Calculated properties

formula  space group  measured  theory  result
rhombohedral AgInS2  R3m, rhombohedral  AgInS2 (chalcopyrite, I-42d): band gap 1.87 eV (300 K), band gap 1.9 eV (direct, at unspecified low temperature, electroreflectance)  HSE06  calculated smallest direct gap 1.78 eV; calculated band gap in the presence of spin-orbit coupling 1.48 eV
orthorhombic Sr3Ni2O5  Immm, orthorhombic  -  HSE06  calculated smallest direct gap 2.34 eV; calculated band gap in the presence of spin-orbit coupling 2.34 eV; calculated minimum direct band gap with spin-orbit coupling 2.35 eV
triclinic Fe3Ga2Si3  P-1, triclinic  -  HSE06  calculated smallest direct gap 0.52 eV
K2ScCrS4  P2/m  -  HSE06  calculated smallest direct gap 2.62 eV